At the PBEsol level, a (112̄0)-oriented surface of Ga₂CO (R3m, No. 160) (9.9 Å thick film) shows an average nearest-neighbor distance of 1.909 angstrom, an extent of the slab's atomic coordinates along the surface normal of 8.775 angstrom and a min. internuclear distance of 1.823 angstrom.
According to PBE, a (001)-oriented surface of HfNbO₄ (P2₁/c, No. 14) (8.0 Å thick film) has an average nearest-neighbor distance of 1.972 angstrom, an extent of the slab's atomic coordinates along the surface normal of 6.846 angstrom and a min. internuclear distance of 1.861 angstrom.
At the PBE level, a (110)-oriented surface of TaW (Pm3̄m, No. 221) (6.9 Å thick film) shows an average nearest-neighbor distance of 2.777 angstrom, an extent of the slab's atomic coordinates along the surface normal of 4.531 angstrom and a min. internuclear distance of 2.768 angstrom.
According to PBEsol, a (112̄0)-oriented surface of gadolinium oxyselenide (Gd₂O₂Se) (P3̄m1, No. 164) (5.8 Å thick film) has an average nearest-neighbor distance of 2.352 angstrom, an extent of the slab's atomic coordinates along the surface normal of 4.258 angstrom and a min. internuclear distance of 2.172 angstrom.